Computed values

[r2SCAN+rVV10] Ge3Bi2S6 (Cm, monoclinic), As atom occupying a S lattice site (site 3 of 6), on 1 of 18 sublattice sites: substitution energy = 0.4 eV